Computed values

At the r2SCAN meta-GGA level, P on Si's site next to S on O's site in alpha-quartz SiO2 [P3221] (in its lowest form at each charge) (remark: the pair may not be bound; the supercell may bias an open shell's anisotropy; not checked against measurements) shows a dE_f/dε_∥ ((001) biaxial strain, tension positive, charge state +2, EF = E_VBM) of 10 meV/%, a strain sensitivity of the defect formation energy under [100] uniaxial tensile stress, signed minimum over orientations (q = +2, Fermi level at VBM) of -22 meV/% and a strain coefficient of the formation energy (tension positive) for uniaxial loading along [100] with free lateral relaxation, most positive over orientations, charge +2, Fermi level at EV of 33 meV/%.
At the HSE06 hybrid DFT level, Zn on Al's site next to Zr on Al's site in α-Al2O3 [R-3c] (in its lowest form at each charge) (remark: the supercell may bias an open shell's anisotropy; not checked against measurements) shows a dE_f/dε_∥ ((001) biaxial strain, tension positive, charge state -1, EF = E_VBM) of -561 meV/%, a strain sensitivity of the defect formation energy under [100] uniaxial tensile stress, signed minimum over orientations (q = -1, Fermi level at VBM) of -219 meV/% and a strain coefficient of the formation energy (tension positive) for uniaxial loading along [100] with free lateral relaxation, most positive over orientations, charge -1, Fermi level at EV of -182 meV/%.
At the r2SCAN meta-GGA level, the (Y(Hf)–N(O)) defect complex in HfO2 [Pca21, #29] (ground-state configuration in each charge state) (remark: the supercell may bias an open shell's anisotropy; not checked against measurements) shows a dE_f/dε_∥ ((001) biaxial strain, tension positive, charge state +1, EF = E_VBM) of -209 meV/% and a dE_f/dε (uniaxial stress ∥ [100], tensile ε > 0, q = +1, EF = E_VBM) of -16 meV/%.